At the band alignment in DD-RSH-CAM (as a correction to r2SCAN+rVV10) level, the (0001) Br6 Ca2 Hg1 surface [R-3, No. 148] (against: CdTe) shows a CBO with respect to CdTe (DD-RSH-CAM) of -0.04 eV, a hole injection barrier from CdTe (DD-RSH-CAM) of 2.94 eV and a limiting band offset for confining carriers in CdTe (DD-RSH-CAM) of -0.04 eV.